Computed values

r²SCAN run on cubic diamond (C), complex formed by a substitutional Al dopant and a substitutional Be dopant (Al(C)–Be(C)), charge state -1 (remark: such values missed their lab check; one k-point can split like atoms by about 0.3 eV) finished: initial-state C 1s BE shift vs. the perfect crystal (avg. of 3 atoms, 1.7 Å from defect center) = -1.99 eV, initial-state C 1s BE shift vs. the perfect crystal (avg. of 3 atoms, 2.5 Å from defect center) = -3.20 eV, initial-state C 1s BE shift vs. the perfect crystal (avg. of 3 atoms, 2.7 Å from defect center) = 0.01 eV, initial-state C 1s BE shift vs. the perfect crystal (avg. of 4 atoms, 2.9 Å from defect center) = -1.03 eV, initial-state C 1s BE shift vs. the perfect crystal (avg. of 3 atoms, 3.1 Å from defect center) = -0.08 eV
HSE06 ΔSCF on r²SCAN+rVV10 geometries run on amorphous InGaZnO4 bearing 6.9 OH groups per square nanometer, N atom (bonded to 3 C, and to Zn of the surface) of intact adsorbed (3-dimethylaminopropyl)dimethylindium, adsorbed at a surface density of 0.86 × 10¹⁴ per cm² (remark: its lab check passed, but had no case like this; one small patch, and a learned potential made the glass; the surface is metastable, as it has a lower form; partly dissociated, with a bond stretched by over 18%; a bond of the surface opens) finished: N 1s core-level binding energy (CLBE, from the surface's pre-adsorption vacuum level, aligned to one measured peak) = 404.93 eV
r²SCAN run on polar orthorhombic (Pca21) Hf0.5Zr0.5O2 with Y on 12.5% of the cation sites and compensating vacancies on 3.12% of the O sites, polar-phase (111) in-plane lattice, ε∥ = +2%, this phase in its lowest-energy epitaxial orientation, single quasirandom Hf14Zr14Y4O62 supercell (remark: not checked against measurements; the polar phase is strongly distorted; the best-oriented polar phase is strongly distorted) finished: total energy difference with respect to the Pca2_1 ferroelectric film = 0.0 meV per formula unit
r²SCAN run on ZrHfO4 in No. 7, complex formed by an Al dopant on a Zr site and a W dopant on a Hf site (Al(Zr)–W(Hf)), polar orthorhombic phase, Hf and Zr in alternate (001) planes, charge +1, atom: W with 7 O at 1.85 to 2.24 Å, part of the defect finished: ground-state Bader charge of W = 3.05 e
RPBE at r²SCAN's lattice run on GaN, complex formed by a Mn dopant on a Ga site and a P dopant on a N site (Mn(Ga)–P(N)), charge state +1, Cs symmetry, close to C3v finished: length of the defect's P-Mn bond = 2.166 Å
RPBE//r²SCAN+rVV10 run on amorphous ZrF4, reaction Zr* + 4 F* + 4 HNMe2(g) → Zr vacancy + Zr(NMe2)4(g) + 4 HF(g) at a top Zr atom (originally bonded to 6 F), 1.39 nm^2 surface supercell (remark: r2SCAN+rVV10 missed its lab check on which materials etch; one site of one small amorphous model) finished: overall energy of reaction per atom etched = 6.67 eV
r²SCAN run on Ga substituting for Si near the SiO2/Al0.25Ga0.75N interfaces on both polar faces, interface 2, Al0.25Ga0.75N (000-1) (N face)/amorphous SiO2, d = 2.0 Å into the SiO2, site bonded to 1 N + 3 O atoms (remark: one site in one model; not converged with the cell's size; a broken-symmetry spin state; the same calculation in HSE06 missed its lab check) finished: spacing of the (q/q−1) and (q+1/q) charge transition levels, U_eff = ε(q/q−1) − ε(q+1/q), at q = 0 = 0.91 eV
LAK on r²SCAN geometries run on non-crystalline In-Zn oxide of metal composition In:Zn = 5:1, O atom (bonded to 4 In; 3.26 Å from the defect) at an O vacancy (charge 0; the missing O was bonded to 3 In; nearest metals In at 1.6 Å, In at 1.9 Å, In at 2.1 Å, In at 3.6 Å and In at 3.6 Å) (remark: such values missed their lab check; a learned potential made the glass) finished: C_Q(¹⁷O) = 1.52 MHz